Formula  Symmetry  System  Theory  Remark  Result
BaCoRhAs2  I-4m2  -  PBEsol+DMFT  -  largest lasting moment of a d shell in the paramagnet 0.353 μB; largest instantaneous moment of a d shell 1.481 μB; mass enhancement of the quasiparticles 1.319
PtMn2Ni2  P4/m  superlattice with a 1 + 1 repeat  PBEsol+DMFT  -  largest lasting moment of a d shell in the paramagnet 3.700 μB; largest instantaneous moment of a d shell 3.833 μB
Fe2In  P-3m1  -  PBEsol+DMFT  -  largest lasting moment of a d shell in the paramagnet 2.040 μB; largest instantaneous moment of a d shell 2.438 μB
WCo4Cu  F-43m  -  PBEsol+DMFT  -  largest lasting moment of a d shell in the paramagnet 0.255 μB; largest instantaneous moment of a d shell 1.463 μB; mass enhancement of the quasiparticles 1.480
ε-triiron nitride  -  -  PBEsol+DMFT  -  largest lasting moment of a d shell in the paramagnet 1.252 μB; largest instantaneous moment of a d shell 2.152 μB; mass enhancement of the quasiparticles 2.869
MnCu5  Amm2  -  PBEsol+DMFT  not the ground state  largest lasting moment of a d shell in the paramagnet 3.502 μB; largest instantaneous moment of a d shell 3.644 μB
MnIr2Co  P4/mmm  -  PBEsol+DMFT  -  largest lasting moment of a d shell in the paramagnet 2.089 μB; largest instantaneous moment of a d shell 2.769 μB
LiNbFeSn  F-43m  -  PBEsol+DMFT  -  largest lasting moment of a d shell in the paramagnet 0.062 μB; largest instantaneous moment of a d shell 1.749 μB
B2 ruthenium aluminide  -  -  PBEsol+DMFT  -  largest lasting moment of a d shell in the paramagnet 0.138 μB; largest instantaneous moment of a d shell 1.409 μB; mass enhancement of the quasiparticles 1.206
LiNbRuPb  F-43m  -  PBEsol+DMFT  -  largest lasting moment of a d shell in the paramagnet 0.016 μB; largest instantaneous moment of a d shell 1.727 μB
LiIrNiGa  F-43m  -  PBEsol+DMFT  -  largest lasting moment of a d shell in the paramagnet 0.090 μB; largest instantaneous moment of a d shell 0.991 μB; mass enhancement of the quasiparticles 1.263
TaMoS3Se  Pmc21  -  PBEsol+DMFT  -  largest lasting moment of a d shell in the paramagnet 0.127 μB; largest instantaneous moment of a d shell 1.754 μB; mass enhancement of the quasiparticles 1.067